DFT results

Compound	Symmetry	System	Theory	Result
ordered Hf0.5Zr0.5Co2B2	P4/mmm	-	DFT (r2SCAN)	states at the Fermi level per eV per atom of its element (Hf 5d) 0.34; states at the Fermi level per eV per atom of its element (Zr 4d) 0.39; states at the Fermi level per eV per atom of its element (Co 3d) 0.43; states at the Fermi level per eV per atom of its element (B 2p) 0.11
Cs2PbCl3F	Immm	-	r²SCAN+rVV10	energy above hull 59 meV/atom; cohesive energy 3.53 eV/atom; density 4.19 g/cm³; formation energy with spin-orbit coupling -2.128 eV/atom
LaScPd5Si2	P4/mmm	-	DFT (r2SCAN)	resistivity times mean free path along worst axis 26.5 ×10⁻¹⁶ Ω m²
Y2Au6In intermetallic	C2/m	-	DFT (r2SCAN)	resistivity times mean free path along worst axis 29.7 ×10⁻¹⁶ Ω m²
Ti3Ru4Sn intermetallic	Pmmm	ruthenium-99 Mössbauer spectra	DFT (r2SCAN)	mean isomer shift against Ru metal -0.21 mm/s
Ba4RhIn intermetallic	C2/c	-	DFT (r2SCAN)	resistivity times mean free path along worst axis 78.8 ×10⁻¹⁶ Ω m²; spin polarisation of current 20 %
osmium diselenide	C2/m	-	r²SCAN+rVV10	mean Bader basin volume (Os) 15.5 Å³; mean Bader basin volume (Se) 23.8 Å³
LaTi2Al20 intermetallic	Fd-3m	-	DFT (r2SCAN)	plasma frequency 2.93 eV; rms Fermi velocity 4.48 ×10⁵ m/s; resistivity times mean free path 28.9 ×10⁻¹⁶ Ω m²